CaO4Zn3 (space group #38), -1% isotropic strain within the (010) plane; rigid-ion Morse (force field); energy relative to the unstrained cell 1.576 meV/atom; mean in-plane stress, positive in tension -1.853 GPa
LaNi2Zn (space group #194), -2.4% isotropic strain within the (0001) plane; MACE-MPA-0 (machine-learned potential); energy relative to the unstrained cell 9.885 meV/atom; mean in-plane stress, positive in tension -4.114 GPa